Computed values

orthorhombic Ga₄Ba₇Ge₉ (Fmm2, No. 42) | DFT (r2SCAN) | Ba 5p PDOS per atom integrated over occupied states: 6.0 | centre of gravity of the occupied Ba 5p states with respect to the Fermi energy: -13.91 eV | Ga 4s PDOS per atom integrated over occupied states: 1.2 | centre of gravity of the occupied Ga 4s states with respect to the Fermi energy: -6.83 eV | Ga 4p PDOS per atom integrated over occupied states: 2.4 | centre of gravity of the occupied Ga 4p states with respect to the Fermi energy: -3.62 eV
orthorhombic SnIn₅Ca₂ (Pbam, No. 55) | DFT (r2SCAN) | In 5s PDOS per atom integrated over occupied states: 1.3 | centre of gravity of the occupied In 5s states with respect to the Fermi energy: -5.07 eV | In 5p PDOS per atom integrated over occupied states: 2.1 | centre of gravity of the occupied In 5p states with respect to the Fermi energy: -2.86 eV | Sn 5s PDOS per atom integrated over occupied states: 1.6 | centre of gravity of the occupied Sn 5s states with respect to the Fermi energy: -6.92 eV
monoclinic Zn₂AgLa₈ (C2/m, No. 12) | DFT (r2SCAN) | Zn 3d PDOS per atom integrated over occupied states: 9.9 | centre of gravity of the occupied Zn 3d states with respect to the Fermi energy: -7.06 eV
hexagonal BTe₃O₃F₁₅ (P6₃/m, No. 176) | r2SCAN+rVV10 | B 2p PDOS per atom integrated over occupied states: 1.0 | centroid of the occupied B 2p PDOS (E_VBM = 0): -3.67 eV | Te 5s PDOS per atom integrated over occupied states: 0.7 | centroid of the occupied Te 5s PDOS (E_VBM = 0): -9.24 eV | Te 5p PDOS per atom integrated over occupied states: 1.0 | centroid of the occupied Te 5p PDOS (E_VBM = 0): -5.08 eV